Calculated properties

According to r²SCAN, the neutral hydrogen self-interstitial in Cs4HBr3 in Cmmm (32 atoms/cell) has a calculated largest eigenvalue gap in the neighborhood of the Fermi level of 2.264 eV and a calculated gap between the highest occupied and lowest unoccupied levels of 0.599 eV.